[r²SCAN] MgTiAuZn (space group F-43m): calculated band gap Eg = 0.00 eV
[HSE06] Sr2Pd12Si7 (space group P-6): calculated band gap Eg = 0.00 eV